First-principles data

r2SCAN + T-matrix and Boltzmann transport run on beta-trisilicon tetranitride [#176], vanadium incorporated on the Si sublattice, charge state -1, 2 unpaired electrons, free-carrier scattering neglected, defect concentration 1 × 10²⁰ cm⁻³, directionally averaged (remark: this method missed its lab check on dopants that give free carriers; the defect's scattering is probably a little low; leaves out scattering by the defect's spin or reorientation; this method makes the pure crystal's conductivity far too high; a defect's relative effect may be much too large) finished: lattice thermal conductivity reduction at room temperature = 59 %
rev-vdW-DF2 run on the reaction SiFI3* → SiFI2* + I* on Si-terminated TaSi2(10-12) (remark: not checked against measurements; the surface itself rearranges) finished: ΔE of reaction with adsorbates at infinite separation = -1.66 eV
r²SCAN run on cubic yttrium(III) oxide [#206], F interstitial, ground-state configuration along the migration path (remark: a rival form or path lies close; not checked against measurements) finished: lowest of the three principal elastic dipole components, charge -1, Fermi level pinned to the VBM (positive = lattice dilation) = 4.0 eV, elastic dipole tensor, middle principal component, q = -1, EF at VBM, positive if the defect expands the lattice = 6.1 eV, most positive principal value of the elastic dipole tensor for charge state -1, Fermi level pinned at the VBM (positive for an expansive defect) = 6.1 eV
r2SCAN+rVV10//rev-vdW-DF2 run on Sc(cyclo[CCHCHCHCH])(Me-amd)Cp adsorbed on Al/Sc-terminated Al3Sc(111), Me-amd: N,N'-dimethylacetamidinate (remark: the same calculation in rev-vdW-DF2 missed its lab check) finished: formation energy (reference phases: Sc(s), CH4(g), NH3(g), H2(g)) = 12.32 eV